DFT results

## a-InGaZnO (In:Ga:Zn = 1:2:1), Zn atom (bonded to 4 O at 1.94 to 2.06 Å), undefected host, quenched structure no. 2
HSE06 on r²SCAN geometries results
remark: such values missed their lab check; a learned potential made the glass
nuclear quadrupole coupling constant C_Q of ⁶⁷Zn: -19.1 MHz